DFT results

amorphous SiO₂ slab bearing 4.1 OH per square nanometer of surface, band of the Si-O stretch of O bonded to Hf and Si (mixed with the antisymmetric Hf-O stretch of O bonded to Hf and Si; the lower in wavenumber of 2 such; one mode per cell) at the reacting site before the step (O)2HfCl2* + H2O → (O)2HfCl(OH)* + HCl (earlier: HfCl4 binds at O-H and loses Cl as HCl, then the grafted group loses Cl as HCl to another O-H), slab model with a cell area of 1.5 nm² by r²SCAN+rVV10 (remark: such values missed their lab check in r2SCAN+rVV10; one small patch, and a learned potential made the glass) -> harmonic wavenumber 1012 cm-1, harmonic wavenumber with D in place of H 1015 cm-1